crystal	case	theory	remark	E(singlet) − E(triplet) [eV]
gaseous MoCl2(NH2)⁺	triplet, cation of: amidodichloromolybdenum	B2GP-PLYP-D3(BJ)//ωB97X-D3(BJ)	the singlet is spin-contaminated, so the true gap is probably about twice this	0.25
gaseous PdCp⁺	triplet, cation of: (cyclopentadienyl)palladium	PBE0-D3(BJ)//ωB97X-D3(BJ)	the singlet is spin-contaminated, so the true gap is probably about twice this	0.18
gaseous IrBr4⁻	triplet, anion of: iridium tetrabromide	PBE0-D3(BJ)//ωB97X-D3(BJ)	the singlet is spin-contaminated, so the true gap is probably about twice this	0.25
gaseous CrOBr3⁻	triplet, anion of: tribromooxochromium	ωB97M-V//ωB97X-D3(BJ)	the singlet is spin-contaminated, so the true gap is probably about twice this	0.51
gaseous WCl4Br⁻	triplet, anion of: bromotetrachlorotungsten	r2SCAN-D4//ωB97X-D3(BJ)	the singlet is spin-contaminated, so the true gap is probably about twice this	0.33
gaseous Zr(MeCp)Me	name: methyl(methylcyclopentadienyl)zirconium	r2SCAN-D4//ωB97X-D3(BJ)	the singlet is spin-contaminated, so the true gap is probably about twice this	0.15
gaseous RhClBr⁺	triplet, cation of: bromochlororhodium	r2SCAN-D4//ωB97X-D3(BJ)	the singlet is spin-contaminated, so the true gap is probably about twice this; a ground state's spin is unsure	0.17
gaseous MoF2Cl2	name: dichlorodifluoromolybdenum	PBE0-D3(BJ)//ωB97X-D3(BJ)	the singlet is spin-contaminated, so the true gap is probably about twice this	0.37
gaseous SiPh⁻	triplet, anion of: phenylsilicon	B2GP-PLYP-D3(BJ)//ωB97X-D3(BJ)	the singlet is spin-contaminated, so the true gap is probably about twice this	0.20
gaseous TiCl(NMe2)2⁻	triplet, anion of: chlorobis(dimethylamido)titanium	r2SCAN-D4//ωB97X-D3(BJ)	the singlet is spin-contaminated, so the true gap may differ much; a ground state's spin is unsure	0.17
gaseous Mo(CO)(CNMe)	name: carbonyl(methyl isocyanide)molybdenum	r2SCAN-D4//ωB97X-D3(BJ)	the singlet is spin-contaminated, so the true gap is probably about twice this; a ground state's spin is unsure	0.18
gaseous WOI⁻	triplet, anion of: iodooxotungsten	B2GP-PLYP-D3(BJ)//ωB97X-D3(BJ)	the singlet is spin-contaminated, so the true gap is probably about twice this; a ground state's spin is unsure	0.27
gaseous Co(acac)2⁻	triplet, anion of: bis(acetylacetonato)cobalt	PBE0-D3(BJ)//ωB97X-D3(BJ)	the singlet is spin-contaminated, so the true gap may differ much; a ground state's spin is unsure	0.22
gaseous TiCl2(OtBu)⁻	triplet, anion of: (tert-butoxo)dichlorotitanium	ωB97M-V//ωB97X-D3(BJ)	the singlet is spin-contaminated, so the true gap may differ much	0.20
gaseous Rh(O)H	name: hydridooxorhodium	r2SCAN-D4//ωB97X-D3(BJ)	the singlet is spin-contaminated, so the true gap is probably about twice this	0.25
gaseous IrF(CO)	name: carbonylfluoroiridium	ωB97M-V//ωB97X-D3(BJ)	the singlet is spin-contaminated, so the true gap is probably about twice this	0.21